Computed values

amorphous Ga-Zn oxide (Ga:Zn = 1:2), O atom (bonded to 5 Zn at 1.96 to 2.26 Å), defect-free, quenched sample 5 / HSE06 on r²SCAN geometries (remark: such values missed their lab check; a learned potential made the glass) / ¹⁷O quadrupolar coupling constant C_Q: -1.46 MHz